Ni (nickel) (#225), gold impurity atom on the (111) facet, unreconstructed vicinal (557), A-type steps, 12.0 Å terraces, Au substituting for a mid-terrace surface Ni atom, one per 7.3 Å of step length by r²SCAN+rVV10 on rescaled PBEsol geometries => magnetic moment of Au 0.0 μB